Computed values

- TiSnPt2Se8 (space group P-1), Nb substituting for Pt, 1 in 4: r2SCAN+SOC electronic DOS in a window of about ±0.4 eV centered on the Fermi energy 0.215 states/eV per atom
- tetragonal La<sub>2</sub>Zn<sub>4</sub>InGa<sub>3</sub> (space group P-4m2), neutral N in an interstitial position, 30-atom supercell: hybrid DFT (HSE06) electronic DOS in a window of about ±0.4 eV centered on the Fermi energy 0.248 states/eV per atom
- tetragonal ZrPd<sub>14</sub>In (space group P4/mmm), neutral In-on-Pd antisite (site 3 of 5), 32-atom supercell: DFT (LDA) electronic DOS in a window of about ±0.4 eV centered on the Fermi energy 0.963 states/eV per atom
- triclinic ordered SnS<sub>1.5</sub>Te<sub>0.5</sub> (space group P1), Cl incorporated on the Te sublattice (site 1 of 2), substituted fraction x = 1/4: r2SCAN+D3(BJ) electronic DOS in a window of about ±0.4 eV centered on the Fermi energy 0.198 states/eV per atom
- HfCrP (space group Pnma): HSE12 electronic DOS in a window of about ±0.4 eV centered on the Fermi energy 0.220 states/eV per atom, spin polarisation of the electronic states near the Fermi level -52.77 %, largest single-site spin moment (m<sub>max</sub>) 3.063 μ_B
- Hf4CuZn3 (space group P4/mmm), neutral Zn vacancy (site 1 of 2), 32-atom cell: DFT-PBEsol electronic DOS in a window of about ±0.4 eV centered on the Fermi energy 0.829 states/eV per atom
- MgZrAuAg (space group F-43m), neutral Ag-on-Mg antisite, 32-atom cell: hybrid DFT (HSE06) electronic DOS in a window of about ±0.4 eV centered on the Fermi energy 0.423 states/eV per atom
- tetragonal Ti<sub>3</sub>MoRu<sub>2</sub> (space group P4/mmm), Au incorporated on the Ru sublattice, substituted fraction x = 1/8: HISS electronic DOS in a window of about ±0.4 eV centered on the Fermi energy 0.479 states/eV per atom
- Heusler ZrAu<sub>2</sub>In, neutral Au-site vacancy, 32-atom supercell: DFT (r2SCAN) electronic DOS in a window of about ±0.4 eV centered on the Fermi energy 0.323 states/eV per atom
- tetragonal Ba<sub>4</sub>Sr<sub>5</sub>Ir (space group I4/mmm), neutral Sr-site vacancy (14-fold site), 30-atom supercell: DFT (r2SCAN) electronic DOS in a window of about ±0.4 eV centered on the Fermi energy 1.163 states/eV per atom
- D024 TiPt3 (space group P63/mmc), Au substituting for Pt (site 1 of 2), 2.78% Au: DFT-PBEsol electronic DOS in a window of about ±0.4 eV centered on the Fermi energy 0.575 states/eV per atom
- tetragonal SrPdAuSi<sub>2</sub> (space group I-4m2), In incorporated on the Si sublattice, substituted fraction x = 1/10: rev-vdW-DF2 electronic DOS in a window of about ±0.4 eV centered on the Fermi energy 0.432 states/eV per atom